PBEsol+DMFT predicts that Pt₄NiAu (P4/mmm) has a largest lasting moment of a d shell in the paramagnet of 0.352 μB, a largest instantaneous moment of a d shell of 1.068 μB and a mass enhancement of the quasiparticles of 1.265.